DFT results

Compound  Space group  System  Theory  Remark  Result
VB3  C2/m  -  HSE03+SOC  -  theoretical electronic band gap 0.00 eV
zinc-blende SiGe  F-43m  at 6 GPa  DFT (r2SCAN)  -  unit-cell parameter a 5.431 Å; theoretical density 4.177 g cm⁻³; average nearest-neighbor distance 2.352 Å; d_min(Ge–first shell) 2.352 Å; distance from germanium to the furthest atom in its first coordination sphere 2.352 Å; volumetric change -5.985 %
Zr2Ir3Cd2  R-3m  -  hybrid DFT (HSE06)  -  density of electronic states g(E) within roughly 0.2 eV on either side of the Fermi level 0.404 states/eV per atom
BeZnTe2  P-4m2  -1.6% [110] uniaxial strain  PET-OMat-S (machine-learned potential)  -  mean atomic volume 25.9 Å^3/atom
Zr3Ti6C2N  C2/m  -  hybrid DFT (HSE06)  -  E_f -0.70 eV atom⁻¹
ordered Zr3Se1.5S0.5  Amm2  -  r2SCAN+D3(BJ)  -  theoretical density 6.494 g cm⁻³; average nearest-neighbor distance 2.705 Å; unit-cell parameter a 5.090 Å; cell length b 5.090 Å; c-axis length 16.11 Å; average distance from Se to its 5 nearest neighbors 2.744 Å
SrZnInAl2  Imm2  -  DFT (r2SCAN)  -  E_f -0.33 eV atom⁻¹
Cs2OsO2F4  C2/m  -  DFT (r2SCAN)  -  E_f -2.26 eV atom⁻¹
ScAgIn  Amm2  -  DFT (r2SCAN)  -  E_f -0.39 eV atom⁻¹
Mg2LaZnP3  P63/mmc  -  BEEF-vdW  -  compression modulus 63 GPa
TaMn4Ru  F-43m  -  WC  -  mean atomic volume 12.1 Å^3/atom
InGa5BAs7  R3m  -3% [0001] uniaxial strain  PET-OMAD-S+D3(BJ) (machine-learned potential)  without LO-TO splitting  ω_max(Γ) 646 cm-1